According to DFT-r2SCAN, the (131) facet of Pr-Ni-Sn compound PrNiSn₂ (space group Cmcm) (spin polarisation off) has a vacuum work function of 3.98 eV.
According to DFT-r2SCAN, cubic pyrochlore Ca₂Ta₂O₇(100) has a specific surface energy of 1.66 J m⁻².
At the DFT-HSE06 level, mercury beryllium selenide (HgBeSe₂) (space group I4̄2d) shows a computed Eg (direct) of 1.86 eV and a computed fundamental gap including spin–orbit effects of 1.76 eV.
According to r2SCAN+rVV10, barium copper selenide (BaCuSe₂) (space group P4/nmm) has a B0 of 53 GPa.
According to DFT-r2SCAN, the Ag-Cd-Zn compound Ag₄Cd₃Zn (space group P4/mmm) has a computed band gap of 0.00 eV.
At the DFT-r2SCAN level, a neutral vacant oxygen site in fluorite HfO₂ (O-rich limit) shows a defect formation energy of 6.44 eV.
According to the study of a defect (r2SCAN+rVV10, against HSE06's band edges, with one trapped carrier's self-interaction removed), N on Se's site in Te2SeO7 (space group Pmn21) has an energy of formation of the defect with the Fermi energy at the gap centre, in the growth limit that favours it of 2.48 eV.
At the r2SCAN+rVV10 level, cadmium lead antimonide (Cd₂Pb₂Sb₃) (space group C2/m) shows a shear modulus of elasticity of 20 GPa and a Young's modulus of 52 GPa.
At the DFT-HSE06 level, CaAl4O7 (space group C2/c) shows a magnetization M of 0.00 μB/atom.
According to DFT-r2SCAN, zinc hafnium molybdenum oxide (Zn₁₆Hf₁₅MoO₄₈) (space group P1) (remark: the magnetic order is undecided) has a magnetization M of 0.03 μB/atom.
At the DFT-r2SCAN level, lead lutetium oxide (Pb₂Lu₂O₇) (space group Fd3̄m) shows a B0 of 164 GPa.
According to DFT-HSE06, LiBiGe₃Te₅ (space group R3m) has a computed Eg (direct) of 1.31 eV and a computed fundamental gap including spin–orbit effects of 0.34 eV.